Calculated properties

With PBEsol (partly with r2SCAN force constants) + T-matrix and Boltzmann transport, we obtain for carbon substituting for antimony (C_Sb) in zinc-blende gallium antimonide (space group F-43m, #216) (1E20 defects/cc, defect charge -1, free-carrier scattering off) (remark: the same calculation in r2SCAN missed its lab check on dopants that give free carriers; the defect's scattering is probably a little low; the host's gap nearly or wholly closes in this functional) a lattice thermal conductivity suppression (1 − κL/κL,0) at 300 K of 39 % and an increase in thermal resistivity at 300 K of 22 m K/kW.
With PBE0-D3(BJ)/SMD//B3LYP-D4, we obtain for the wet-etch reaction in which liquid water breaks the Si-Si bond of silicon modeled as a Si(SiH3)(OH)F-SiH3 cluster (extra explicit H2O: 3, medium: pure water, mechanism: associative) (remark: this method missed its lab check) a Gibbs free energy barrier at 25 °C (largest rise from the reactants or any preceding minimum) of 79.0 kJ/mol and a log10(k_Eyring/s⁻¹) per bond at 25 °C in pure water of -1.1.
Calculations on interstitial H in amorphous In-Ga-Zn oxide (In:Ga:Zn = 3:1:2) (168-atom sample no. 2) with HSE06 (relaxed in HSE06) + transition-state theory with r2SCAN prefactors (remark: a learned potential made the glass; the activation energy is too high, to judge by measurements; the highest saddle's energy is only estimated) yield a log10 diffusion coefficient (cm²/s) of the defect with charge +1 at T = 100 °C of -21.9, a log10 diffusion coefficient (cm²/s) of the defect with charge +1 at T = 200 °C of -17.5, a log10 diffusion coefficient (cm²/s) of the defect with charge +1 at T = 300 °C of -14.6 and a log10 diffusion coefficient (cm²/s) of the defect with charge +1 at T = 400 °C of -12.6.
Calculations on CH3CH2OH(ads) → CH3CHOH(ads) + H(ads) on Rh(111) at a CO precoverage of 9.9 nm⁻² (supercell area of 1.01 nm²) with rev-vdW-DF2 (remark: not checked against measurements; includes a transfer of charge that depends on the cell, and is probably overstated) yield a ΔE_rxn (species adsorbed separately) of 0.05 eV.
Calculations on a C atom (bonded to 3 H and N) of intact adsorbed HNEtMe on amorphous Al2O3 surface with OH at an areal density of 7.2 nm⁻² (at a coverage of 0.90/nm²) with r2SCAN on r2SCAN+rVV10 geometries (remark: one small patch, and a learned potential made the glass; the surface is metastable, as it has a lower form) yield a ground-state partial charge on C from Bader analysis of 0.27 e, a final-state Bader charge of C, including the core-hole charge of -0.78 e and a gain in QTAIM electron population of the adsorbate due to the core hole (exaggerates the charge transfer) of 0.09.
With HSE06 on r2SCAN geometries, we obtain for a Ga atom (bonded to 4 O; 3.41 Å from the defect) at interstitial H (charge -1; as H on metal; nearest metals Zn at 1.7 Å, Zn at 1.7 Å, Ga at 2.8 Å, Ga at 3.0 Å and Ga at 3.4 Å) in amorphous multicomponent oxide with In, Ga and Zn cations in a mole ratio of 1:3:2 (remark: such values missed their lab check; a learned potential made the glass; usually not the lowest form at this charge) a ⁷¹Ga quadrupolar coupling constant C_Q of -16.6 MHz.
Calculations on a Ga atom (bonded to 5 O at 1.86 to 2.01 Å) in amorphous InGaZnO4 of low density (4.75 g/cm³) (defect-free, quenched sample 4) with LAK on r2SCAN geometries (remark: such values missed their lab check; a learned potential made the glass; the sign means little, as η is near 1) yield a ⁷¹Ga quadrupolar coupling constant C_Q of -8.3 MHz.
With r2SCAN+rVV10, we obtain for a 2-atom Ir cluster on Ru(0001), with a full layer of H in fcc hollows (lowest-energy configuration found, surface reaction allowed) (remark: this method missed its lab check; it reacts with the surface, and a lower structure may well be missing) an energy released per atom when isolated adatoms aggregate into the cluster (positive if exothermic) of 0.52 eV, an energy per atom relative to the bulk metal of 1.51 eV and an Eb/n relative to isolated gas-phase atoms (positive = bound) of 6.07 eV.